First-principles data

- Si-site P-doped Si$_{3}$Ge (P-4m2, P/(P+Si) = 0.521%, N_P = 1.9×10²⁰ cm⁻³), ordered alloy, q = 0 dopants in a periodic supercell, 4 Si first neighbours, undoped-host r2SCAN lattice parameters, -42m site symmetry, scalar-relativistic: TASK on r2SCAN geometries (remark: not checked against measurements; another form is close in energy, and other methods may prefer it) energy of the conduction valley at 0.33 of the way from Γ to Z relative to the band edge (undoped host) 0.254 eV, change on doping in the energy of the conduction valley at 0.33 of the way from Γ to Z relative to the band edge -0.001 eV
- P-4m2 phase of Si$_{3}$Ge with selenium substituted for 6.25% of its germanium atoms (7.5×10²⁰ dopants per cm³), ordered alloy, periodically repeated neutral dopants, lattice constants fixed at the undoped r2SCAN values, no SOC: DFT (r2SCAN) (remark: not checked against measurements; its carriers are neither clearly free nor bound) energy of the conduction valley at 0.33 of the way from Γ to Z relative to the band edge (undoped host) 0.189 eV